Calculated properties

Calculations on Sn<sub>2</sub>ZnY in P4/nmm, No. 129 (uniaxial [100] strain of +3.6%) with PET-MAD-S 1.6 (machine-learned potential) yield a V/N of 24 Å3/atom.